According to DFT-PBEsol, the symmetric (101)[010] tilt GB in CuAl₂ (θ phase) decorated with O interstitials (1.08 solute atoms/nm²) (remark: not checked against measurements; a lower structure of the clean boundary exists) has an energy of segregation from the same kind of site in bulk CuAl₂ to the most stable site (negative if bound) of -0.51 eV.